First-principles data

We ran PBEsol on Sr5Mg (space group P4/mmm, #123) (cell parameters taken from Ca5Mg) and found that its ρλ product along [001] is 56.20 10⁻¹⁶ Ω m².

When SrRhIrGe2 (space group I-4m2, #119) is calculated with r2SCAN, the ρλ product along [001] is 16.42 10⁻¹⁶ Ω m².

When Hf2Nb2Cu (space group I4/mmm) is calculated with r2SCAN, the ρλ product along [001] is 20.87 10⁻¹⁶ Ω m².

When MgYLu2O (space group P4/mmm, #123) is calculated with r2SCAN, the ρλ product along [001] is 16.49 10⁻¹⁶ Ω m².

When CaY2Ru (space group P4/mmm, #123) is calculated with r2SCAN, the ρλ product along [001] is 16.12 10⁻¹⁶ Ω m².

We ran PBEsol on InSc (space group P4/mmm, #123) and found that its ρλ product along [001] is 13.80 10⁻¹⁶ Ω m².

When BaPdP (space group P63/mmc, #194) (cell parameters taken from BaCuP) is calculated with PBEsol (remark: doubtful), the ρλ product along [001] is 60.49 10⁻¹⁶ Ω m².

We ran PBEsol on Nb2AlC (space group R-3m, #166) and found that its ρλ product along [001] is 13.21 10⁻¹⁶ Ω m².

We ran r2SCAN on NiAuTe (space group P4/nmm, #129) and found that its ρλ product along [001] is 14.02 10⁻¹⁶ Ω m².

When NiGeSb (space group R-3m, #166) (cell parameters taken from NiSnSb) is calculated with PBEsol, the ρλ product along [001] is 9.650 10⁻¹⁶ Ω m².

We ran r2SCAN on V2W2CN (space group I-4m2) (on the lattice of Ti2W2CN) and found that its ρλ product along [001] is 11.30 10⁻¹⁶ Ω m².

When Ba2Au2SnAs (space group P-6m2, #187) is calculated with r2SCAN, the ρλ product along [001] is 245.3 10⁻¹⁶ Ω m².

We ran r2SCAN on RuCu2Al3 (space group P-3m1, #164) and found that its ρλ product along [001] is 15.21 10⁻¹⁶ Ω m².

When Pd2CuAl3 (space group P-3m1, #164) is calculated with r2SCAN, the ρλ product along [001] is 15.57 10⁻¹⁶ Ω m².

We ran r2SCAN on CaGe2Zn2 (space group I4/mmm, #139) and found that its ρλ product along [001] is 27.52 10⁻¹⁶ Ω m².

We ran r2SCAN on ZrIr2Li (space group P4/mmm, #123) (cell parameters taken from ZrIr2Zn) and found that its ρλ product along [001] is 21.29 10⁻¹⁶ Ω m².

When Ag3AuInSn (space group P3m1, #156) is calculated with r2SCAN, the ρλ product along [001] is 12.71 10⁻¹⁶ Ω m².

We ran r2SCAN on Zr2RuN3 (space group P-3m1, #164) (cell parameters taken from Zr2NbN3) and found that its ρλ product along [001] is 13.60 10⁻¹⁶ Ω m².

When Mg2Ga (space group P63/mmc) is calculated with PBEsol, the ρλ product along [001] is 9.572 10⁻¹⁶ Ω m².

When TaAgAl2 (space group P4/mmm, #123) is calculated with r2SCAN, the ρλ product along [001] is 21.64 10⁻¹⁶ Ω m².

When ScTi2InC (space group P4/mmm, #123) is calculated with r2SCAN, the ρλ product along [001] is 14.45 10⁻¹⁶ Ω m².

We ran r2SCAN on W2InSi3 (space group P4mm) and found that its ρλ product along [001] is 303.3 10⁻¹⁶ Ω m².

We ran r2SCAN on BaPdAlSi2 (space group I-4m2, #119) (cell parameters taken from CaPdAlSi2) and found that its ρλ product along [001] is 27.37 10⁻¹⁶ Ω m².

We ran PBEsol on ScPt3Al2 (space group P4/mmm, #123) (cell parameters taken from ScIr3Al2) and found that its ρλ product along [001] is 16.03 10⁻¹⁶ Ω m².